DFT results

compound & space group & case & method & remark & result \\
\hline
AlTi4N5 & I4/mmm & - & PBEsol with the coupling to phonons & - & linear specific heat coefficient 17.37 mJ/(mol K²) \\
(331)-oriented half-Heusler HfCoBi surface & F-43m & NSP calculation & r²SCAN & may be polar & γ_surf 1.77 J/m² \\